Cu₂InSbS₄ in No. 36 | r2SCAN+rVV10 | ρ 4.78 g/cm^3 | signed distance to the hull of all other phases (positive above) 35 meV/atom | cohesive energy of the solid 3.70 eV/atom
Tl₃HfS₂ in No. 160 | r2SCAN+rVV10 | intermediate-to-maximum principal plasma frequency ratio 1 | α_sol (flat surface) 40 % | daylight transmittance at a film thickness of 10 nm 38 % | localized surface plasmon resonance quality factor −ε1/ε2 at 633 nm 0.51 | reflectance R at λ = 633 nm 64 % | ΔR between polarizations at 633 nm 3 points
Tl₂PtSiS₄ in No. 140 | r2SCAN+rVV10 | atomic volume 23.1 Å³ per atom
KAlSn₅ in No. 1, temperature: 900, bands: hse06, carriers: holes, doping: 19 | strained cells' stresses (r2SCAN+rVV10) | longitudinal elastic constant cl (input to AMSET) 70 GPa
LiGa₂Al (311) surface in No. 123 | r2SCAN | surface energy γ 0.78 J m-2
MgCdSb₄ in No. 22 | HSE06 | theoretical lowest direct bandgap 1.31 eV
BiFeO3 in Pna21, (010) surface | r2SCAN+U | surface energy γ 0.95 J m-2
LiTaRhIn in No. 216 | r2SCAN | formation energy from the elements -0.41 eV/atom